Within r²SCAN+rVV10, a gain peak (mostly the C-H stretch of CH3 bonded to N) in the infrared difference spectrum (after less before, reacting groups only, field normal to the surface, 20 cm-1 line width) of the step Hf-O-H* + Hf(NMe2)4 → Hf-O-Hf(NMe2)3* + HNMe2 (earlier: HfCl4 binds at O-H and loses Cl as HCl, then H2O replaces the grafted group's Cl with OH, releasing HCl (three times)) on α-cristobalite SiO<sub>2</sub>(101) with a single-silanol density of 4.9 nm⁻² (computational cell 1.6 nm² in area) (remark: such values missed their lab check in r2SCAN+rVV10; the product may have lower forms) is found to have a harmonic wavenumber of 3009 cm-1.